Calculated properties

- Sn3SiGe2 (Imm2), -1% biaxial strain in the (001) plane: DFT (r2SCAN) energy relative to the unstrained cell 1.749 meV/atom, mean in-plane stress, positive in tension -0.997 GPa
- PbSnS2 (R-3m), +1.5% biaxial strain in the (11-20) plane: DFT (PBEsol) energy relative to the unstrained cell 3.639 meV/atom, mean in-plane stress, positive in tension 1.590 GPa
- ordered W0.5Mo0.5Te2, two-dimensional structure, +4.8% biaxial strain in its plane: MACE-MPA-0 (machine-learned potential) energy relative to the unstrained cell 48.86 meV/atom, mean in-plane stress, positive in tension 3.950 N/m
- Ni2InBi (Pmn21), +3.6% uniaxial strain along [010], other dimensions held: PET-OMat-S (machine-learned potential) energy relative to the unstrained cell 7.280 meV/atom, uniaxial stress, positive in tension 3.446 GPa
- beta-BiI (C2/m), +3% biaxial strain in the (001) plane: PBE+D3(BJ) energy relative to the unstrained cell 8.303 meV/atom, mean in-plane stress, positive in tension 1.079 GPa
- luzonite-type In0.25Ga0.75As, -2.4% biaxial strain in the (001) plane: DFT (LDA) (remark: doubtful: it includes the strain energy of another functional's geometry) energy relative to the unstrained cell 6.169 meV/atom
- Ta2NbCrN4 (P3m1), -0.75% biaxial strain in the (11-20) plane: SevenNet-0 (machine-learned potential) (remark: doubtful: it relaxed to a cell whose proportions differ from the given one's by over 8%) energy relative to the unstrained cell 0.971 meV/atom, mean in-plane stress, positive in tension -1.711 GPa
- Ti3CoPd2Ge3 (Amm2), -1% uniaxial strain along [001]: PET-MAD-S 1.6 (machine-learned potential) energy relative to the unstrained cell 0.777 meV/atom, uniaxial stress, positive in tension -1.731 GPa
- graphite (carbon) (P63/mmc), +1% biaxial strain in the (0001) plane: DFT (LDA) energy relative to the unstrained cell 6.835 meV/atom, mean in-plane stress, positive in tension 12.33 GPa
- LaH2F (P6/mmm), +2% uniaxial strain along [11-20], other dimensions held: DFT (PBE) energy relative to the unstrained cell 2.155 meV/atom, uniaxial stress, positive in tension 1.943 GPa
- CuAu-ordered GaAlN2 (P-4m2), +2% biaxial strain in the (001) plane: SCAN energy relative to the unstrained cell 7.144 meV/atom, mean in-plane stress, positive in tension 5.280 GPa
- Ga3P2As (Imm2), +1.2% uniaxial strain along [001]: GFN1-xTB (tight binding) energy relative to the unstrained cell 0.699 meV/atom, uniaxial stress, positive in tension 0.828 GPa
- PtNiSi2 (P21), +1% biaxial strain in the (001) plane: DFT (PBEsol) (remark: doubtful) energy relative to the unstrained cell 1.667 meV/atom
- cubic STO (Pm-3m), +2% uniaxial strain along [110], other dimensions held: DFT (LDA) energy relative to the unstrained cell 5.177 meV/atom, uniaxial stress, positive in tension 7.082 GPa
- Ce2ZrO6 (Immm), +0.5% biaxial strain in the (100) plane: DFT (PBE) energy relative to the unstrained cell 0.508 meV/atom, mean in-plane stress, positive in tension 1.487 GPa
- Ga7P3Sb4 (R3m), -1% uniaxial strain along [0001]: DFT (PBEsol) energy relative to the unstrained cell 0.984 meV/atom, uniaxial stress, positive in tension -1.177 GPa
- BaSrIrO4 (I4mm), +2.4% biaxial strain in the (001) plane, other dimensions held: MACE-MPA-0 (machine-learned potential) energy relative to the unstrained cell 12.39 meV/atom, mean in-plane stress, positive in tension 5.150 GPa
- Si4C (Cm), +0.5% biaxial strain in the (0001) plane: Tersoff (force field) energy relative to the unstrained cell 0.597 meV/atom, mean in-plane stress, positive in tension 1.200 GPa
- trigonal Te (P3121), -2% uniaxial strain along [1-100]: DFT (LDA) energy relative to the unstrained cell 1.383 meV/atom, uniaxial stress, positive in tension -0.710 GPa
- SiO2 (silica) (I41/amd), +3% biaxial strain in the (100) plane: DFT (PBEsol) energy relative to the unstrained cell 21.51 meV/atom, mean in-plane stress, positive in tension 12.89 GPa
- NbAlN2 (P-3m1), +2.4% biaxial strain in the (0001) plane: MACE-MPA-0 (machine-learned potential) energy relative to the unstrained cell 20.90 meV/atom, mean in-plane stress, positive in tension 13.30 GPa
- Mg2GaVP4 (I-4), -1% biaxial strain in the (100) plane: DFT (r2SCAN) energy relative to the unstrained cell 1.027 meV/atom, mean in-plane stress, positive in tension -0.746 GPa
- Cu2AlSb (Pmn21), +1.5% uniaxial strain along [001]: PET-OMat-S (machine-learned potential) energy relative to the unstrained cell 1.162 meV/atom, uniaxial stress, positive in tension 1.393 GPa
- Zr2Ti2CoPt (C2/m), -1% biaxial strain in the (100) plane: PET-OMat-S (machine-learned potential) energy relative to the unstrained cell 2.211 meV/atom, mean in-plane stress, positive in tension -2.083 GPa
- Ba2InNbO6 (P4/mmm), +3% biaxial strain in the (001) plane, other dimensions held: SevenNet-l3i5 (machine-learned potential) energy relative to the unstrained cell 26.13 meV/atom, mean in-plane stress, positive in tension 8.630 GPa
- Fe2Co5 (I4/mmm), -1.5% biaxial strain in the (001) plane: DFT (r2SCAN) (remark: doubtful) energy relative to the unstrained cell 3.508 meV/atom, mean in-plane stress, positive in tension -3.221 GPa
- Hg2PI (R3m), -2.4% uniaxial strain along [11-20]: PBE+D3(BJ) energy relative to the unstrained cell 1.786 meV/atom, uniaxial stress, positive in tension -0.856 GPa
- CuAlO2 (I-42d), +0.8% biaxial strain in the (001) plane: DFT (PBEsol) energy relative to the unstrained cell 0.546 meV/atom, mean in-plane stress, positive in tension 1.135 GPa
- ordered InP0.5Sb0.5 (P3m1), +0.5% uniaxial strain along [0001]: SevenNet-l3i5 (machine-learned potential) energy relative to the unstrained cell 0.165 meV/atom, uniaxial stress, positive in tension 0.331 GPa
- LaY2ScO6 (R3), +2% uniaxial strain along [11-20], other dimensions held: DFT (PBE) energy relative to the unstrained cell 4.299 meV/atom, uniaxial stress, positive in tension 4.893 GPa
- ordered Cd0.5Zn0.5S (P3m1), -1% uniaxial strain along [0001]: PET-OMAD-S (machine-learned potential) energy relative to the unstrained cell 0.657 meV/atom, uniaxial stress, positive in tension -0.953 GPa
- Ti3HfCN3 (R3m), +2% biaxial strain in the (0001) plane: GFN1-xTB (tight binding) energy relative to the unstrained cell 10.72 meV/atom, mean in-plane stress, positive in tension 7.390 GPa